Computed values

* monoclinic F$_5$GeSe$_2$ (20$\bar{1}$) (space group C2/m), outermost layer F, subsurface F and Se: r2SCAN+rVV10 work function Φ 7.4 eV
* rock-salt MgO, complex formed by a vacant O site and a vacant O site: PBE0 association energy for $\mathrm{Va_{O}}$ (q = +2) + $\mathrm{Va_{O}}$ (q = +2) ⇌ ($\mathrm{Va_{O}}$–$\mathrm{Va_{O}}$) (q = +4) (energy released on pairing) -1.42 eV, association energy for $\mathrm{Va_{O}}$ (q = +1) + $\mathrm{Va_{O}}$ (q = +2) ⇌ ($\mathrm{Va_{O}}$–$\mathrm{Va_{O}}$) (q = +3) (energy released on pairing) -0.53 eV, association energy for $\mathrm{Va_{O}}$ (q = +1) + $\mathrm{Va_{O}}$ (q = +1) ⇌ ($\mathrm{Va_{O}}$–$\mathrm{Va_{O}}$) (q = +2) (energy released on pairing) -0.31 eV, association energy for $\mathrm{Va_{O}}$ (q = 0) + $\mathrm{Va_{O}}$ (q = +1) ⇌ ($\mathrm{Va_{O}}$–$\mathrm{Va_{O}}$) (q = +1) (energy released on pairing) 0.36 eV, association energy for $\mathrm{Va_{O}}$ (q = 0) + $\mathrm{Va_{O}}$ (q = 0) ⇌ ($\mathrm{Va_{O}}$–$\mathrm{Va_{O}}$) (q = 0) (energy released on pairing) 0.11 eV
* monoclinic Sr-Pd-In compound Sr$_2$Pd$_2$In (space group C2/c), neutral vacant Sr site, Sr-rich: r²SCAN ΔE$_f$ 2.3 eV
* YN$_{0.233}$S$_{0.767}$ (space group Fm$\bar{3}$m), random solid solution: r²SCAN ΔE$_f$ -2.1 eV per atom
* monoclinic P$_4$Ru (010), outermost layer P, subsurface P and Ru, from the bulk band edges: r²SCAN E$_{vac}$ − E$_{VBM}$ 5.4 eV
* orthorhombic aluminum tin oxide (Al$_4$SnO$_7$) (space group Pmn2$_1$), N substituting for O, 4b site (0.22, 0.36, 0.17), under growth conditions most favorable to the defect: r2SCAN with HSE06 band edges (remark: further charges may be stable) formation energy ΔE$_f$ with the Fermi level at the center of the bandgap 2.49 eV
* monoclinic CCuLiO$_3$ (space group P2$_1$/c), O self-interstitial, at the chemical potential limit most favorable to the defect: r2SCAN with HSE06 band edges (remark: further charges may be stable) defect formation energy ΔH$_D$,q (q = -2, E$_F$ = E$_V$) 4.86 eV
* hexagonal scandium iridium telluride (Sc$_6$IrTe$_2$) (space group P$\bar{6}$2m), (11$\bar{2}$0) face, outermost layer Sc, subsurface 2 Sc and IrTe$_2$: r²SCAN work function Φ 3.3 eV
* orthorhombic zinc platinum gold oxide (ZnPt$_2$AuO$_6$) (space group Cmmm), (010) face, outermost layer half a layer of ZnAu, subsurface 2 O: r²SCAN surface relaxation Δz of the outer Zn atoms (relative to the slab center, outward positive) -0.80 Å, surface relaxation Δz of the outer Au atoms (relative to the slab center, outward positive) 0.17 Å
* benitoite-type BaO$_9$Si$_4$, F substituting for O, on the crystallographic 6k site with (x, y, z) = (0.4, 0.26, 0.25): HSE06 (1+/1-) thermodynamic transition level above the valence band edge 3.93 eV, (1+/1-) thermodynamic transition level below the conduction band edge 2.25 eV
* orthorhombic calcium tin selenide (Ca$_2$SnSe$_3$) (space group Immm), (001) face, outermost layer half a layer of SnSe, subsurface CaSe, from the bulk band edges: r2SCAN+rVV10 E$_{vac}$ − E$_{VBM}$ 5.0 eV
* tetragonal AsKLi$_2$Se$_4$ (space group I$\bar{4}$2m), F substituting for Se: r2SCAN+rVV10 with HSE06 band edges unpaired-spin count for q = +1 0.00, unpaired-spin count for q = 0 1, unpaired-spin count for q = -1 0.00